Zn2Sn3Sb2O13 (P-1) by r2SCAN -> net moment 0.00 μB per atom
NaTiSiSb (P4/nmm) by r2SCAN+rVV10 -> net moment 0.00 μB per atom
BaSiS3 (Pnma) by r2SCAN -> net moment 0.00 μB per atom
Ta2O5 (C2/m) by r2SCAN -> net moment 0.00 μB per atom
Ba8LaZn3Ta6O27 (P-31m) by r2SCAN -> net moment 0.00 μB per atom
CaFe6Al6 (Immm) by r2SCAN -> net moment 0.91 μB per atom
MgHfAs2 (R-3m) by PBEsol -> net moment 0.00 μB per atom
W3Ni12Ge (P4/mmm) by r2SCAN -> net moment 0.00 μB per atom
Ir3Si (Cmcm) by r2SCAN -> net moment 0.00 μB per atom
Pd4Pt4Ga (I4/mmm) by r2SCAN -> net moment 0.00 μB per atom
KTi2NbN4 (P21/m) by r2SCAN -> net moment 0.00 μB per atom
Ti8Sn16O47S (Amm2) by HSE06 -> net moment 0.00 μB per atom
BeB2O4 (P1) by r2SCAN -> net moment 0.00 μB per atom
CuZn2ScO4 (P-3m1) by r2SCAN+rVV10 -> net moment 0.00 μB per atom
ScCoGe (P-62m) by r2SCAN (remark: the magnetic order is undecided) -> net moment 0.13 μB per atom
Cs4In3AlSi2P8 (P2_12_12) by r2SCAN+rVV10 -> net moment 0.00 μB per atom
Ni2PtGa (P4/mmm) by PBEsol -> net moment 0.15 μB per atom
TmLuO2(O2) (P2_1/m) by r2SCAN+rVV10 (remark: 4f moments left out) -> net moment 0.00 μB per atom
alpha-ThNi2P2 by r2SCAN -> net moment 0.00 μB per atom
Ca7PtGa16Se16S16 (P2) by PBEsol -> net moment 0.00 μB per atom
BaHgTe2 (P2_1/c) by r2SCAN+rVV10 -> net moment 0.00 μB per atom
NaRhP2O7 (P21/c) by r2SCAN+rVV10 -> net moment 0.00 μB per atom
Fe4Al3 (I4/mmm) by r2SCAN -> net moment 0.00 μB per atom
Sr4Zn2Sb2S3 (P-3m1) by r2SCAN+rVV10 -> net moment 0.00 μB per atom